Relaxed structures from a DFT study of these cases:
- a Ga dangling bond (backed by three N) with added NH2 near the interface of Si3N4 on the polar faces of Al0.25Ga0.75N
- a Ga dangling bond (backed by three N) near the interface of Si3N4 on the polar faces of Al0.25Ga0.75N

They can include metastable forms and reference structures, such as a clean host or a free molecule. Learned potentials proposed many of the starting structures, and made any amorphous part.

A periodic cell (Al20Ga55H22N147Si50), relaxed in HSE06:
294
Lattice="11.4786 0 0 -0.4415 11.4701 0 -0.3003 -0.2072 23.7841" pbc="T T T"
H 7.301 10.322 0.018
N 10.202 1.203 0.474
N 0.041 6.635 0.535
N 9.177 4.41 0.678
N 6.997 1.983 0.8
N 3.835 2.717 0.833
N 0.753 3.526 0.839
N 6.096 5.03 0.765
N 2.128 8.903 0.842
N 10.568 9.685 0.824
N 4.31 11.077 0.773
N 8.311 7.375 0.918
N 5.249 8.044 0.91
N 1.641 0.419 0.958
N 3.104 5.809 0.961
N 7.476 10.424 1.005
Ga 8.748 2.501 1.241
Ga 10.145 7.862 1.331
Al 9.257 10.972 1.316
Ga 6.543 0.277 1.419
Ga 3.369 0.896 1.433
Al 0.41 1.681 1.355
Ga 5.692 3.194 1.393
Ga 10.954 4.876 1.393
Ga 7.839 5.577 1.44
Al 4.769 6.271 1.449
Ga 1.792 7.054 1.369
Al 0.844 10.192 1.419
Ga 2.583 4.098 1.454
Ga 6.993 8.634 1.539
Ga 3.906 9.33 1.492
N 8.799 2.52 3.248
N 9.235 10.941 3.232
N 0.364 1.76 3.27
N 10.969 4.851 3.306
N 10.108 7.845 3.29
N 0.867 10.079 3.326
N 6.534 0.207 3.367
N 3.501 0.958 3.38
N 5.669 3.325 3.352
N 2.581 4.058 3.401
N 7.833 5.551 3.363
N 4.833 6.332 3.369
N 1.738 7.116 3.365
N 6.956 8.616 3.447
N 3.904 9.323 3.417
Ga 1.693 0.45 3.909
Ga 10.103 1.246 3.936
Ga 7.006 2.017 3.918
Ga 9.209 4.29 3.947
Al 3.048 5.834 3.911
Ga 10.553 9.65 3.926
Ga 3.91 2.76 3.981
Ga 0.808 3.526 3.958
Al 6.096 5.06 3.968
Ga -0.027 6.612 3.988
Ga 8.338 7.345 3.973
Al 5.224 8.081 4.008
Al 2.145 8.856 3.99
Ga 7.461 10.437 3.963
Ga 4.352 11.146 4.028
N 3.007 5.85 5.84
N 1.702 0.465 5.885
N 10.103 1.231 5.888
N 6.999 1.962 5.89
N 3.904 2.757 5.924
N 0.78 3.55 5.912
N 9.26 4.303 5.897
N 6.117 5.049 5.853
N -0.024 6.563 5.938
N 8.345 7.364 5.909
N 5.203 8.13 5.885
N 2.171 8.854 5.89
N 10.543 9.654 5.876
N 7.434 10.457 5.913
N 4.378 11.132 5.98
Al 6.563 0.217 6.517
Ga 3.462 0.97 6.548
Ga 0.39 1.744 6.544
Ga 8.77 2.502 6.508
Ga 5.683 3.264 6.519
Ga 2.575 4.06 6.507
Al 10.989 4.807 6.518
Ga 7.883 5.562 6.493
Ga 4.782 6.323 6.508
Al 1.729 7.098 6.485
Ga 10.121 7.878 6.53
Ga 6.985 8.647 6.498
Al 3.903 9.363 6.508
Ga 0.839 10.147 6.535
Ga 9.221 10.92 6.537
N 6.558 0.22 8.418
N 10.999 4.797 8.414
N 7.839 5.558 8.428
N 1.734 7.101 8.377
N 6.956 8.628 8.441
N 3.932 9.323 8.396
N 3.437 1.008 8.516
N 0.421 1.708 8.514
N 8.767 2.505 8.451
N 5.651 3.291 8.474
N 2.616 4.02 8.466
N 4.835 6.317 8.468
N 10.115 7.915 8.472
N 0.854 10.19 8.507
N 9.224 10.918 8.488
Ga 9.208 4.313 9.026
Al 6.119 5.039 9.044
Ga -0.031 6.608 9.024
Ga 8.324 7.363 9.014
Al 5.234 8.089 9.021
Ga 4.337 11.126 9.018
Al 1.717 0.456 9.13
Ga 10.095 1.238 9.106
Ga 6.99 2.001 9.09
Al 3.915 2.782 9.066
Ga 0.851 3.523 9.117
Ga 3.029 5.822 9.085
Ga 2.164 8.862 9.1
Ga 7.442 10.408 9.078
Ga 10.568 9.697 9.188
N 9.205 4.314 10.95
N 6.141 5.012 10.935
N -0.01 6.647 10.949
N 8.354 7.385 10.922
N 5.222 8.085 10.909
N 3.923 2.801 10.961
N 2.969 5.852 11.037
N 7.449 10.405 11.036
N 4.293 11.037 10.953
N 1.699 0.456 11.051
N 10.08 1.296 11.051
N 7.045 1.976 11.062
N 0.828 3.503 11.113
N 2.189 8.817 11.073
N 10.569 9.761 11.211
Ga 3.517 0.979 11.497
Ga 10.974 4.87 11.526
Ga 6.486 0.152 11.592
Al 0.368 1.714 11.625
Al 8.795 2.579 11.58
Ga 5.691 3.247 11.638
Ga 7.872 5.624 11.579
Ga 4.793 6.274 11.556
Ga 10.105 7.905 11.606
Ga 6.992 8.595 11.567
Al 3.944 9.265 11.591
Al 1.674 7.084 11.677
Ga 2.605 4.072 11.766
Ga 0.951 10.126 11.85
Ga 9.134 11.032 11.768
H 0.31 1.505 13.207
N 6.079 -0.094 13.405
N 3.766 1.169 13.42
N 8.952 2.944 13.383
N 6.972 8.257 13.449
N 10.805 5.201 13.455
N 8.083 5.765 13.491
N 4.981 6.1 13.457
N 1.388 7.182 13.55
N 9.988 7.814 13.498
N 4.058 8.684 13.549
H 3.215 1.983 13.686
N 5.571 3.162 13.698
N 2.945 4.212 13.666
N 9.002 0.001 13.807
H 3.287 0.348 13.786
N 1.601 9.873 13.828
H -0.014 4.535 13.883
Si 9.155 4.561 13.928
H 4.299 9.615 13.926
H 6.534 3.373 13.964
Si 8.391 7.405 14.009
Si 5.481 7.603 14.044
Si -0.218 6.844 14.119
Si 4.557 4.632 14.207
Si 5.408 1.259 14.332
H 0.439 2.649 14.314
Si 2.393 8.361 14.319
H 9.295 10.982 14.361
Si 6.923 11.199 14.495
Si 8.786 1.725 14.567
N 0.541 3.384 15.022
N 7.187 1.383 15.084
Si 0.885 10.6 15.138
Si 2.162 3.896 15.154
N 1.513 0.801 15.423
N 10.663 10.64 15.546
N 9.196 4.32 15.596
N 8.457 7.851 15.715
N 4.626 0.421 15.826
N 10.068 1.831 15.769
N 3.338 2.724 15.759
N 5.683 7.648 15.755
N 6.58 10.178 15.802
N 4.686 4.817 15.944
N -0.392 6.788 15.871
Si 10.597 3.45 16.031
N 2.809 8.054 16.008
Si -0.129 0.803 16.148
Si 3.009 1.159 16.223
H 9.034 5.111 16.201
N 1.938 5.252 16.263
Si 7.027 8.59 16.292
Si 9.797 7.581 16.752
Si 4.371 7.924 16.754
N 1.277 10.013 16.768
Si 5.26 10.854 16.798
H 6.363 2.008 16.885
Si 4.53 3.334 16.852
Si 0.478 5.746 17.012
Si 3.436 5.386 17.061
Si -0.374 10.195 17.168
N 4.247 9.553 17.413
N 11.053 4.209 17.471
Si 2.511 9.156 17.46
N 5.683 2.341 17.577
H 6.804 6.049 17.702
N 2.561 1.353 17.847
N 10.29 8.91 17.8
N -0.163 0.31 17.871
N 9.396 6.43 17.946
N 6.85 0.115 18.043
N 4.048 6.695 17.954
N 7.08 8.761 18.011
N 3.498 4.007 18.076
H 1.984 0.634 18.253
N 0.597 6.743 18.445
H 8.746 2.14 18.518
Si 7.926 5.993 18.654
Si 7.367 10.353 18.737
Si 2.664 2.745 18.823
Si 10.056 3.888 18.914
Si 5.916 1.277 19.009
N 9.641 2.207 18.992
N 8.35 4.43 19.202
Si 10.561 6.513 19.231
N 2.103 8.841 19.195
Si 10.354 0.682 19.291
N 8.971 10.667 19.37
Si 10.103 9.295 19.499
Si 6.494 8.12 19.572
Si 4.266 6.277 19.676
N 4.977 -0.055 19.815
N 1.283 3.036 19.837
Si 1.596 7.263 19.793
N 10.923 4.981 19.939
N 3.79 2.31 20.016
N 5.42 4.908 20.036
N 2.555 5.86 20.132
N 7.493 6.858 20.106
N 4.888 7.922 20.126
N 6.388 2.488 20.223
N 9.892 7.771 20.177
N 6.633 9.748 20.174
Si 7.1 4.056 20.296
N 2.134 0.316 20.382
N -0.03 9.888 20.446
Si 1.716 10.06 20.435
Si 1.115 4.662 20.477
Si 4.891 3.371 20.622
Si 3.768 0.738 20.662
Si 4.781 9.742 20.654
Si 1.124 1.6 20.917
N 10.985 0.933 21.008
H -0.387 10.701 20.961
Si 8.686 7.371 21.324
N 0.692 7.363 21.406
H 0.145 8.222 21.353
N 3.142 9.887 21.524
Si 7.26 10.089 21.769
N 8.373 0.274 22.026
N 7.348 4.321 22.035
N 0.768 4.831 22.189
N 9.541 6.029 22.218
N 8.197 8.74 22.18
H 7.567 0.821 22.346
N 4.068 0.94 22.34
N 4.513 3.646 22.279
N 5.531 10.149 22.257
Si 9.809 1.254 22.381
N 1.666 2.299 22.403
N 10.108 3.033 22.386
H 5.47 6.142 22.396
Si -0.173 6.24 22.497
Si 8.958 4.404 22.689
Si 5.767 4.752 22.794
Si 4.054 10.828 22.807
Si 3.423 2.414 22.896
Si 0.366 3.35 22.9
H 1.898 8.685 23.606
H 10.22 9.459 23.586
H 7.958 7.333 23.693
H 4.978 7.89 23.676

A periodic cell (Al20Ga55H22N147Si50, charge +2), relaxed in HSE06:
294
Lattice="11.4786 0 0 -0.4415 11.4701 0 -0.3003 -0.2072 23.7841" pbc="T T T"
H 7.299 10.333 0.024
N 10.197 1.203 0.479
N 0.038 6.64 0.533
N 9.172 4.413 0.679
N 6.993 1.988 0.802
N 3.834 2.719 0.839
N 0.748 3.528 0.844
N 6.087 5.033 0.766
N 2.128 8.909 0.849
N 10.568 9.691 0.83
N 4.308 11.083 0.777
N 8.307 7.382 0.919
N 5.247 8.051 0.916
N 1.641 0.424 0.965
N 3.101 5.814 0.963
N 7.474 10.43 1.011
Ga 8.743 2.507 1.248
Ga 10.141 7.869 1.332
Al 9.255 10.975 1.323
Ga 6.542 0.283 1.427
Ga 3.366 0.899 1.444
Al 0.408 1.684 1.362
Ga 5.689 3.198 1.401
Ga 10.951 4.883 1.394
Ga 7.834 5.585 1.438
Ga 1.791 7.061 1.37
Al 0.843 10.197 1.428
Ga 2.581 4.103 1.458
Al 4.764 6.28 1.453
Ga 6.989 8.64 1.545
Ga 3.905 9.335 1.501
N 9.234 10.95 3.239
N 0.365 1.768 3.278
N 8.799 2.53 3.254
N 10.97 4.863 3.306
N 10.108 7.856 3.292
N 0.869 10.089 3.337
N 6.535 0.219 3.377
N 3.503 0.967 3.391
N 5.668 3.336 3.361
N 2.583 4.067 3.406
N 7.832 5.563 3.363
N 4.833 6.346 3.374
N 1.74 7.128 3.369
N 3.907 9.337 3.426
N 6.955 8.628 3.455
Ga 1.696 0.46 3.912
Ga 10.104 1.255 3.934
Ga 7.006 2.029 3.92
Ga 9.209 4.305 3.941
Al 3.049 5.845 3.908
Ga 10.553 9.66 3.924
Ga 3.91 2.768 3.984
Ga 0.809 3.537 3.952
Al 6.095 5.074 3.966
Ga -0.025 6.625 3.982
Ga 8.337 7.357 3.969
Al 5.224 8.094 4.014
Al 2.15 8.867 3.994
Ga 7.461 10.448 3.965
Ga 4.355 11.156 4.034
N 3.011 5.864 5.843
N 1.713 0.479 5.897
N 10.107 1.244 5.892
N 7.002 1.98 5.9
N 3.906 2.766 5.936
N 0.785 3.565 5.91
N 9.263 4.324 5.896
N 6.118 5.069 5.855
N -0.018 6.581 5.936
N 8.345 7.383 5.911
N 5.205 8.151 5.901
N 2.183 8.871 5.901
N 10.545 9.669 5.879
N 7.435 10.474 5.923
N 4.386 11.149 5.995
Al 6.567 0.236 6.517
Ga 0.397 1.76 6.527
Ga 8.778 2.524 6.491
Ga 5.683 3.286 6.506
Ga 2.578 4.075 6.496
Al 10.997 4.826 6.502
Ga 7.884 5.583 6.481
Ga 4.783 6.342 6.502
Al 1.735 7.113 6.477
Ga 10.124 7.89 6.516
Ga 6.989 8.666 6.497
Al 3.91 9.387 6.52
Ga 0.844 10.158 6.521
Ga 9.222 10.933 6.529
Ga 3.474 0.979 6.556
N 6.568 0.251 8.438
N 8.781 2.534 8.444
N 11.013 4.819 8.403
N 7.84 5.587 8.424
N 1.744 7.122 8.376
N 3.946 9.364 8.431
N 0.432 1.726 8.504
N 5.651 3.322 8.471
N 2.623 4.037 8.465
N 4.837 6.345 8.472
N 10.118 7.927 8.465
N 6.96 8.658 8.456
N 0.86 10.2 8.499
N 9.225 10.931 8.496
N 3.459 1.013 8.556
Ga 7.001 2.049 9.045
Ga 9.22 4.351 8.991
Al 6.122 5.069 9.028
Ga -0.022 6.628 9.007
Ga 8.329 7.388 9.002
Al 5.242 8.111 9.021
Al 1.716 0.465 9.102
Ga 10.107 1.257 9.069
Al 3.92 2.806 9.053
Ga 0.856 3.542 9.094
Ga 3.033 5.841 9.07
Ga 2.17 8.88 9.088
Ga 7.442 10.435 9.075
Ga 4.372 11.149 9.056
Ga 10.578 9.701 9.153
N 9.221 4.366 10.919
N 6.141 5.045 10.932
N 0.001 6.672 10.939
N 8.354 7.424 10.921
N 5.229 8.111 10.919
N 1.696 0.459 11.025
N 10.087 1.309 11.027
N 7.066 2.068 11.028
N 3.925 2.817 10.966
N 2.973 5.869 11.031
N 0.831 3.517 11.103
N 2.209 8.843 11.075
N 7.433 10.46 11.08
N 4.382 11.085 11.092
N 10.584 9.762 11.189
Ga 3.497 1.003 11.434
Al 8.828 2.632 11.497
Ga 10.99 4.896 11.502
Ga 4.791 6.301 11.534
Ga 6.566 0.31 11.592
Al 0.372 1.728 11.588
Ga 5.685 3.293 11.61
Ga 7.879 5.655 11.553
Ga 10.113 7.913 11.597
Ga 6.994 8.623 11.56
Al 3.954 9.278 11.598
Ga 2.598 4.093 11.749
Al 1.68 7.103 11.664
Ga 9.176 11.024 11.687
Ga 0.951 10.134 11.821
H 0.318 1.491 13.177
N 9.005 2.952 13.306
N 3.563 1.007 13.392
N 10.81 5.207 13.441
N 4.98 6.141 13.442
N 8.082 5.784 13.475
N 1.386 7.184 13.54
N 9.993 7.827 13.495
N 6.976 8.322 13.466
H 3.3 0.041 13.634
N 4.066 8.723 13.572
N 6.35 0.617 13.66
H 2.736 1.531 13.672
N 5.471 3.185 13.721
N 2.933 4.246 13.653
N 9.04 -0.071 13.777
N 1.607 9.876 13.831
H -0.009 4.539 13.859
Si 9.162 4.575 13.895
H 6.446 3.294 14.006
Si 8.399 7.422 14.005
Si 5.485 7.629 14.048
Si -0.217 6.845 14.114
H 4.233 9.608 14.063
Si 4.527 4.698 14.196
H 0.436 2.628 14.289
Si 2.376 8.351 14.324
H 9.36 10.922 14.321
Si 4.925 1.498 14.447
Si 8.922 1.678 14.395
Si 7.02 11.085 14.561
N 7.221 1.333 14.868
N 0.548 3.345 15.013
Si 2.167 3.881 15.119
Si 0.868 10.582 15.139
N 1.483 0.794 15.418
N 10.647 10.619 15.544
N 3.466 2.604 15.644
N 9.182 4.297 15.558
N 10.045 1.804 15.705
N 8.454 7.849 15.716
N 4.562 0.365 15.841
N 5.668 7.628 15.76
N 6.521 10.135 15.805
N 4.649 4.805 15.93
N -0.397 6.772 15.862
Si 10.581 3.433 16.007
N 2.789 8.034 16.008
Si -0.157 0.782 16.144
H 9.014 5.082 16.172
N 1.925 5.209 16.249
Si 2.951 1.107 16.269
Si 7.017 8.535 16.323
Si 4.545 3.326 16.845
Si 9.8 7.566 16.755
Si 4.349 7.896 16.761
N 1.272 10.019 16.769
Si 5.216 10.826 16.833
H 6.411 2.018 16.928
Si 0.462 5.718 17.006
Si 3.411 5.37 17.061
Si -0.384 10.186 17.177
N 4.221 9.525 17.415
N 11.037 4.175 17.452
Si 2.484 9.131 17.471
N 5.685 2.33 17.567
H 6.807 6.039 17.693
N 2.473 1.379 17.845
N 10.282 8.9 17.799
N -0.181 0.315 17.86
N 9.395 6.41 17.938
N 6.817 0.1 18.024
N 3.47 3.957 18.019
N 4.029 6.671 17.955
N 7.066 8.752 18.018
H 1.797 0.716 18.199
N 0.594 6.725 18.427
Si 7.924 5.981 18.653
Si 7.348 10.346 18.744
Si 2.657 2.736 18.845
Si 10.041 3.874 18.901
Si 5.877 1.271 19.028
H 8.62 2.174 19.036
N 9.63 2.198 18.975
N 8.345 4.42 19.206
Si 10.56 6.497 19.23
N 2.084 8.826 19.192
Si 10.339 0.674 19.302
N 8.956 10.662 19.356
Si 10.087 9.282 19.503
Si 6.486 8.106 19.59
Si 4.257 6.263 19.689
N 4.965 -0.083 19.807
Si 1.586 7.244 19.79
N 3.852 2.264 19.949
N 1.301 3.026 19.863
N 10.925 4.961 19.92
N 5.406 4.885 20.015
N 2.548 5.838 20.12
N 7.486 6.841 20.103
N 4.877 7.907 20.125
N 6.413 2.477 20.22
N 9.88 7.756 20.168
N 6.622 9.739 20.177
Si 7.092 4.067 20.305
N 2.121 0.311 20.373
N -0.044 9.883 20.433
Si 1.702 10.053 20.434
Si 1.107 4.651 20.488
Si 4.901 3.346 20.627
Si 3.758 0.709 20.662
Si 4.768 9.725 20.665
Si 1.112 1.583 20.938
N 10.976 0.912 21.017
H -0.403 10.69 20.959
Si 8.682 7.356 21.328
H 0.138 8.207 21.338
N 0.683 7.347 21.389
N 3.129 9.888 21.519
Si 7.251 10.081 21.777
N 8.363 0.267 22.025
N 7.334 4.326 22.037
N 0.758 4.824 22.192
N 9.538 6.019 22.212
N 8.189 8.73 22.169
N 4.061 0.937 22.332
N 4.5 3.632 22.268
N 5.518 10.139 22.257
H 7.559 0.812 22.354
Si 9.8 1.244 22.401
N 1.658 2.288 22.413
N 10.099 3.024 22.385
H 5.438 6.13 22.383
Si -0.178 6.235 22.503
Si 8.95 4.397 22.693
Si 5.75 4.748 22.801
Si 4.046 10.827 22.816
Si 3.413 2.405 22.909
Si 0.356 3.344 22.908
H 1.899 8.695 23.613
H 10.228 9.47 23.592
H 7.951 7.343 23.695
H 4.976 7.899 23.681

A periodic cell (Al20Ga55H22N147Si50, charge +1, net moment 1 μB), relaxed in HSE06:
294
Lattice="11.4786 0 0 -0.4415 11.4701 0 -0.3003 -0.2072 23.7841" pbc="T T T"
H 7.294 10.318 0.02
N 10.197 1.207 0.472
N 0.039 6.639 0.534
N 9.173 4.415 0.677
N 6.991 1.986 0.796
N 3.832 2.721 0.834
N 0.75 3.529 0.838
N 6.09 5.034 0.767
N 2.124 8.906 0.843
N 10.564 9.688 0.825
N 4.304 11.084 0.77
N 8.306 7.378 0.92
N 5.244 8.048 0.912
N 1.637 0.423 0.953
N 3.1 5.812 0.957
N 7.471 10.426 1.006
Ga 8.742 2.505 1.244
Ga 10.14 7.866 1.334
Al 9.252 10.974 1.317
Ga 6.54 0.28 1.421
Ga 3.362 0.899 1.437
Al 0.406 1.684 1.356
Ga 5.688 3.196 1.398
Ga 10.95 4.879 1.395
Ga 7.835 5.581 1.444
Ga 1.789 7.057 1.372
Al 0.839 10.196 1.42
Ga 2.579 4.102 1.458
Al 4.762 6.275 1.453
Ga 6.988 8.636 1.543
Ga 3.901 9.335 1.493
N 8.794 2.521 3.249
N 9.229 10.942 3.232
N 0.359 1.761 3.271
N 10.964 4.853 3.307
N 10.104 7.846 3.292
N 0.863 10.081 3.327
N 6.529 0.21 3.368
N 3.495 0.96 3.383
N 5.663 3.326 3.355
N 2.576 4.06 3.404
N 7.828 5.552 3.365
N 4.827 6.333 3.372
N 1.734 7.117 3.367
N 6.951 8.617 3.45
N 3.899 9.326 3.418
Ga 1.687 0.452 3.91
Ga 10.098 1.247 3.935
Ga 7.001 2.018 3.92
Ga 9.204 4.291 3.948
Al 3.042 5.835 3.915
Ga 10.548 9.652 3.925
Ga 3.905 2.761 3.983
Ga 0.803 3.527 3.959
Al 6.09 5.061 3.97
Ga -0.032 6.613 3.989
Ga 8.333 7.346 3.974
Al 5.218 8.082 4.008
Al 2.14 8.857 3.991
Ga 7.456 10.438 3.962
Ga 4.347 11.147 4.028
N 3.001 5.848 5.844
N 1.696 0.465 5.888
N 10.098 1.231 5.888
N 6.993 1.962 5.893
N 3.899 2.756 5.929
N 0.776 3.549 5.915
N 9.254 4.303 5.899
N 6.111 5.048 5.857
N -0.029 6.562 5.941
N 8.339 7.363 5.91
N 5.197 8.129 5.888
N 2.166 8.853 5.893
N 10.538 9.653 5.877
N 7.428 10.456 5.914
N 4.372 11.132 5.983
Al 6.557 0.216 6.515
Ga 3.457 0.968 6.547
Ga 0.384 1.743 6.542
Ga 8.765 2.502 6.506
Ga 5.677 3.263 6.519
Ga 2.569 4.059 6.507
Al 10.984 4.806 6.517
Ga 7.877 5.562 6.491
Ga 4.775 6.322 6.508
Al 1.724 7.096 6.485
Ga 10.116 7.877 6.526
Ga 6.98 8.646 6.494
Al 3.897 9.362 6.507
Ga 0.833 10.146 6.532
Ga 9.215 10.92 6.533
N 6.552 0.217 8.42
N 10.992 4.795 8.417
N 7.832 5.556 8.43
N 1.729 7.096 8.382
N 6.949 8.625 8.441
N 3.926 9.32 8.398
N 3.431 1.005 8.521
N 0.415 1.706 8.517
N 8.761 2.502 8.453
N 5.645 3.288 8.48
N 2.611 4.016 8.473
N 4.826 6.313 8.474
N 10.109 7.913 8.471
N 0.849 10.188 8.508
N 9.219 10.917 8.487
Ga 9.2 4.311 9.021
Al 6.114 5.037 9.04
Ga -0.038 6.606 9.02
Ga 8.318 7.361 9.008
Al 5.229 8.086 9.016
Ga 4.331 11.122 9.011
Al 1.71 0.454 9.127
Ga 10.089 1.236 9.101
Ga 6.986 1.996 9.082
Al 3.91 2.777 9.061
Ga 0.842 3.52 9.11
Ga 3.022 5.817 9.084
Ga 2.158 8.859 9.094
Ga 7.437 10.404 9.068
Ga 10.562 9.694 9.177
N 9.197 4.311 10.948
N 6.134 5.009 10.939
N -0.017 6.645 10.949
N 8.347 7.383 10.919
N 5.215 8.079 10.909
N 3.919 2.793 10.968
N 7.445 10.4 11.031
N 4.288 11.031 10.953
N 1.694 0.454 11.056
N 10.076 1.295 11.053
N 7.039 1.97 11.063
N 0.822 3.502 11.12
N 2.962 5.838 11.055
N 2.182 8.809 11.072
N 10.564 9.758 11.205
Ga 3.512 0.967 11.49
Ga 10.963 4.871 11.519
Ga 4.789 6.272 11.549
Ga 6.483 0.144 11.578
Al 0.36 1.712 11.624
Al 8.79 2.577 11.574
Ga 5.693 3.243 11.62
Ga 7.869 5.624 11.572
Ga 10.096 7.904 11.598
Ga 6.986 8.593 11.559
Al 3.935 9.259 11.583
Ga 2.602 4.05 11.741
Al 1.663 7.08 11.675
Ga 0.942 10.12 11.834
Ga 9.132 11.026 11.751
H 0.308 1.53 13.213
N 6.08 -0.108 13.398
N 3.774 1.158 13.431
N 8.936 2.946 13.382
N 6.961 8.262 13.446
N 10.78 5.208 13.451
N 8.062 5.769 13.491
N 4.959 6.1 13.461
N 9.977 7.819 13.493
N 4.048 8.679 13.548
N 1.385 7.163 13.557
H 3.179 1.942 13.682
N 5.576 3.157 13.718
N 2.972 4.154 13.715
N 9.001 -0.002 13.803
H 3.318 0.312 13.772
N 1.594 9.864 13.823
H -0.042 4.54 13.871
Si 9.134 4.565 13.925
H 4.29 9.612 13.919
H 6.547 3.363 13.962
Si 8.381 7.409 14.005
Si 5.473 7.61 14.041
Si -0.234 6.848 14.115
Si 4.595 4.633 14.218
Si 5.441 1.252 14.313
H 0.427 2.676 14.303
Si 2.386 8.356 14.318
H 9.297 10.979 14.351
Si 6.928 11.183 14.485
Si 8.783 1.719 14.554
N 0.514 3.405 15.022
N 7.183 1.373 15.073
Si 0.878 10.597 15.127
Si 2.099 3.962 15.176
N 1.517 0.806 15.405
N 10.661 10.65 15.543
N 9.169 4.327 15.596
N 8.449 7.858 15.713
N 4.632 0.463 15.824
N 10.06 1.839 15.764
N 3.262 2.783 15.835
N 5.677 7.65 15.753
N 6.573 10.181 15.802
N 4.702 4.82 15.95
N -0.405 6.799 15.868
Si 10.567 3.462 16.036
N 2.804 8.055 16.011
Si -0.138 0.81 16.136
Si 3.013 1.13 16.2
H 9.008 5.124 16.195
N 1.927 5.291 16.272
Si 7.022 8.592 16.294
Si 9.787 7.594 16.753
Si 4.37 7.943 16.752
N 1.278 10.027 16.758
Si 5.269 10.87 16.803
H 6.386 2.019 16.887
Si 4.581 3.372 16.886
Si 0.452 5.771 17.021
Si 3.433 5.417 17.059
Si -0.372 10.205 17.167
N 4.239 9.576 17.396
N 11.047 4.222 17.467
Si 2.505 9.167 17.459
N 5.699 2.347 17.576
H 6.805 6.057 17.698
N 2.547 1.374 17.819
N 10.288 8.923 17.795
N -0.144 0.329 17.866
N 9.394 6.442 17.948
N 6.851 0.127 18.042
N 3.486 4.007 18.047
N 4.057 6.708 17.953
N 7.074 8.769 18.011
H 1.786 0.758 18.094
N 0.587 6.76 18.447
H 8.736 2.15 18.533
Si 7.924 6.002 18.654
Si 7.367 10.361 18.737
Si 2.662 2.744 18.83
Si 10.05 3.9 18.915
Si 5.918 1.279 19.027
N 9.645 2.217 18.98
N 8.349 4.438 19.199
Si 10.555 6.526 19.24
N 2.102 8.85 19.187
Si 10.355 0.694 19.292
N 8.973 10.681 19.356
Si 10.1 9.305 19.497
Si 6.495 8.13 19.577
Si 4.269 6.293 19.684
N 4.98 -0.051 19.81
N 1.291 3.044 19.834
Si 1.592 7.274 19.793
N 10.924 4.988 19.935
N 3.821 2.307 19.978
N 5.41 4.908 20.015
N 2.555 5.865 20.115
N 7.489 6.863 20.107
N 4.887 7.933 20.125
N 6.398 2.495 20.225
N 9.884 7.786 20.179
N 6.635 9.758 20.174
Si 7.105 4.066 20.3
N 2.134 0.334 20.356
N -0.028 9.9 20.435
Si 1.715 10.077 20.421
Si 1.113 4.672 20.479
Si 4.898 3.373 20.626
Si 3.767 0.739 20.655
Si 4.78 9.751 20.656
Si 1.122 1.605 20.919
N 10.984 0.941 21.003
H -0.388 10.707 20.958
Si 8.682 7.379 21.33
N 0.69 7.367 21.398
H 0.148 8.229 21.35
N 3.137 9.907 21.511
Si 7.256 10.099 21.774
N 8.369 0.283 22.021
N 7.342 4.333 22.034
N 0.767 4.837 22.187
N 9.539 6.035 22.214
N 8.189 8.748 22.18
H 7.565 0.828 22.349
N 4.065 0.952 22.329
N 4.506 3.651 22.273
N 5.525 10.159 22.253
Si 9.805 1.261 22.388
N 1.665 2.308 22.397
N 10.105 3.04 22.382
H 5.458 6.142 22.389
Si -0.174 6.247 22.501
Si 8.954 4.411 22.692
Si 5.761 4.757 22.802
Si 4.049 10.84 22.808
Si 3.418 2.42 22.901
Si 0.363 3.356 22.901
H 1.893 8.687 23.607
H 10.217 9.463 23.587
H 7.951 7.334 23.695
H 4.974 7.891 23.678
